DFT-HSE06 gives N_O defect near the interface between amorphous Al2O3 and the amorphous InGa3Zn2O8 beneath it (a-InGa3Zn2O8 side, 0.2 Å from interface 1, local coordination 1 Al + 1 Ga + 1 Zn) (remark: one site in one model; a nearby site is lower; a lower state of another sort isn't counted; includes a wider rearrangement of the stack; not converged with the cell's size; this method missed its lab check; includes rebonding) a vertical trap level ET − EV(a-InGa3Zn2O8) for charge +2 → +3 of 0.12 eV, a Franck-Condon shift in the final state of the +2 → +3 charge transition of 1.64 eV and a ΔQ (+3/+2) of 14.5 amu^½ Å.